compound, symmetry, method, result
K2La2USe6, C2/m, r²SCAN+rVV10, nearest-neighbour U–Se distance 2.84 Å; nearest-neighbour La–Se distance 3.00 Å; nearest-neighbour K–Se distance 3.32 Å
C8H10I2, "C2/c, No. 15", r²SCAN+rVV10, nearest-neighbour C–H distance 1.08 Å; smallest carbon–carbon separation d_min 1.33 Å; nearest-neighbour C–I distance 2.09 Å